B₂H₆ adsorbate on an unpassivated Si₀.₅Ge₀.₅(100) substrate, p(2×2) buckled-dimer reconstruction, adsorbed as the whole molecule, 0.82 per square nanometre; r2SCAN+rVV10 (remark: one random arrangement of the alloy); minimum H-Si distance between adsorbate H and surface Si 1.85 Å; largest B-H bond length change, adsorbed minus free molecule 0.048 Å
atomic H adsorbed on Si(100)-(2×1), with one OH and one H on each dimer, and every OH on the same side of the row, coverage of 0.85 nm⁻²; r2SCAN+rVV10 (remark: a bond of the surface opens); minimum H-Si distance between adsorbate H and surface Si 1.49 Å
atomic H adsorbed on Si-terminated C54-TiSi2(111) precovered with 10.3 Cl per nm², 1.36 nm² of surface per periodic cell; rev-vdW-DF2 (remark: the surface itself rearranges; the layer rearranges into a lower form than its reference; an adsorbed state may be short-lived; the layer has a lower arrangement that the search missed; may include a further rebuilding of the surface); nearest surface Si distance from adsorbate H 1.60 Å